Compound; Space group; Case; Method; Remark; Net moment [μB per atom]
TiCo₄Ge₃; I4/mmm; ε_biax = +2.4% in the (001) plane, all other strains zero; r2SCAN; -; 0.47
MnCoO₄; P2₁; -; optB88-vdW; doubtful; 0.33